First-principles data

Ca2LaPt [Cmcm]
functional: DFT (r2SCAN)
nearest-neighbour La–Pt distance: 2.84 Å
nearest-neighbour Ca–Pt distance: 3.06 Å

intermetallic AgZn<sub>2</sub>Al<sub>2</sub> [R-3m]
functional: DFT (r2SCAN)
nearest-neighbour Zn–Al distance: 2.71 Å
nearest-neighbour Ag–Zn distance: 2.75 Å